Calculations on Y₇NBr₁₂ (space group R3̄) with r2SCAN+rVV10 yield an energy of formation of -1.92 eV/atom.